Compound  Case  Method  Remark  Shortest O–Ga bond length [Å]  max. O-Ga bond distance [Å]  Surface–adsorbate O–Al bond length [Å]
beta-Ga<sub>2</sub>O<sub>3</sub> (010) (clean surface)  surface O atom (bonded to 2 Ga, and to Al of the adsorbate; 0.2 Å below the adsorbate-free surface's top heavy atom; one of 2 alike) beside reacted AlMe2(OiPr) (split into C4H10AlO (on Ga and O) and CH3 (on Ga)), areal coverage of 0.73 per square nanometer  r2SCAN+rVV10  the surface is metastable, as it has a lower form; other products may be lower  1.84  1.89  1.82